Simulation summary

ordered ZnS0.5Se0.5 [P-4m2, no. 115] by GLLB-SC -> mean electron effective mass 0.15 electron masses
ordered Cd0.5Zn0.5Te [R3m, no. 160] by revPBE+D3(BJ) -> mean electron effective mass 0.08 electron masses
Al2Ga3AsSb4 [Imm2, no. 44] by GGA-PBEsol (remark: doubtful: the gap is so narrow that the bands may be inverted) -> mean electron effective mass 0.03 electron masses
Hf2N2O [Cmc21] by GGA-PBEsol -> mean electron effective mass 0.85 electron masses
GeSi7C8 [P3m1] by GLLB-SC -> mean electron effective mass 0.37 electron masses
Cd4Sn2SiGeO12 [R-3] by r2SCAN+rVV10 -> mean electron effective mass 0.21 electron masses
magnesium germanium nitride [P2_1/c, no. 14], biaxially strained by +2% in the (010) plane by RPBE -> mean electron effective mass 0.23 electron masses
GaSc2N3 [P-3m1, no. 164] by r²SCAN -> mean electron effective mass 0.42 electron masses
SnSi5C6 [R3], +1.6% biaxial strain in the (0001) plane, other dimensions held by GFN1-xTB (tight binding) -> mean electron effective mass 0.63 electron masses
MgGeNAs [P3m1, no. 156] by GGA-PBEsol -> mean electron effective mass 0.28 electron masses
ordered Mg0.5Cd0.5S5 [C2/m, no. 12] by PBE+D3(BJ) -> mean electron effective mass 0.69 electron masses
Pb2TiHfO6 [P4/mmm], at 8 GPa by GLLB-SC (remark: doubtful) -> mean electron effective mass 0.93 electron masses
PtHfS4 [P2/m, no. 10], biaxially strained by -0.8% in the (001) plane by PBE+D3(BJ) (remark: doubtful: the k-points may have missed a band edge, or a crossing of bands) -> mean electron effective mass 0.41 electron masses
PbGeSiO6 [P2, no. 3] by r²SCAN -> mean electron effective mass 0.66 electron masses
chalcopyrite copper aluminum disulfide, +1% axial strain in the [100] direction by revPBE+D3(BJ) -> mean electron effective mass 0.21 electron masses [measured: unstrained CuAlS2 (I-42d): electron mass 0.12 m_e (single crystal, exciton reflectivity analysis)]
Zr2N2S [P63/mmc] by r²SCAN -> mean electron effective mass 0.43 electron masses